Simulation summary

the gas-phase dissociative ionization e⁻ + ReO2F2 → ReO2F⁺ + F + 2 e⁻; ωB97M-V//ωB97X-D3(BJ) (remark: not checked against measurements); Eth (thermochemical, 0 K): 14.47 eV
the gas-phase ion-pair formation e⁻ + B(CF3)3 → B(CF3)2⁺ (rearranged) + CF3⁻ + e⁻; ωB97M-V//ωB97X-D3(BJ) (remark: not checked against measurements); Eth (thermochemical, 0 K): 8.10 eV
ion-pair production in the gas phase (e + SiF4(NH3) → NH3⁺ + SiF4⁻ + e); PBE0-D3(BJ)//ωB97X-D3(BJ) (remark: not checked against measurements); Eth (thermochemical, 0 K): 10.59 eV
NbCl5⁺ + NbCl5 + 2e⁻ product channel of electron collisions with (NbCl5)2 in the gas phase; r2SCAN-D4//ωB97X-D3(BJ) (remark: not checked against measurements); Eth (thermochemical, 0 K): 10.48 eV